Calculated properties

Task: estimate the HSE06-D3(BJ)//r²SCAN+rVV10 result for the etch step (*Ge)(*Si)(*SiH)Ge(OH) + H2O(g) → (*Si)(*SiH)Ge(OH)2 + *GeH (H2O breaking the Ge-Ge back bond) on Si0.5Ge0.5(100)(2×1) with two H per dimer (one on each atom) (at the Ge that starts bonded to O at 1.81, Si at 2.40, Si at 2.47 and Ge at 2.45 Å, whose 2.45 Å bond breaks, 1.22 nm² cell) (remark: r2SCAN+rVV10 missed its lab check on barriers; one random arrangement of the alloy).
Answer: activation energy Ea with respect to the adsorbed reactant state 1.91 eV, transition state energy ETS referenced to the free reactants 1.45 eV and Ea,rev 0.77 eV